{"formula": "nitrided SiO2 layer on (001)-oriented Si", "case": "regular Si-Si bond with added 2 F (charge 0; 1.3 Å into the Si from the interface; nearest its centre are Si at 1.1 Å, F at 1.2 Å and O at 1.9 Å) in a stack", "xc": "PBEsol on HSE06 geometries", "remark": "atoms' shifts narrowly missed their lab check; one small model of the interface", "initial-state Si 2p binding-energy shift caused by the defect (one atom 4.3 Å from the defect's centre) [eV]": -0.06, "initial-state Si 2p binding-energy shift caused by the defect (mean over 2 atoms 5.0 Å from the defect's centre) [eV]": -0.08, "initial-state Si 2p binding-energy shift caused by the defect (one atom 5.1 Å from the defect's centre) [eV]": -0.07, "initial-state Si 2p binding-energy shift caused by the defect (one atom 5.2 Å from the defect's centre) [eV]": -0.12, "initial-state Si 2p binding-energy shift caused by the defect (one atom 5.3 Å from the defect's centre) [eV]": -0.07, "initial-state O 1s binding-energy shift caused by the defect (one atom 5.4 Å from the defect's centre) [eV]": 0.03}
{"formula": "SiO2 on a 4H-SiC(11-20) substrate", "case": "interstitial C (charge +2; 0.7 Å into the amorphous SiO2 from the interface; nearest its centre are C at 0.0 Å, O at 1.1 Å and C at 1.4 Å) in a stack", "xc": "PBEsol on HSE06 geometries", "remark": "atoms' shifts narrowly missed their lab check; one small model of the interface; atoms move off their sites", "initial-state Si 2p binding-energy shift caused by the defect (one atom 3.7 Å from the defect's centre) [eV]": 1.12, "initial-state C 1s binding-energy shift caused by the defect (one atom 3.7 Å from the defect's centre) [eV]": 0.96}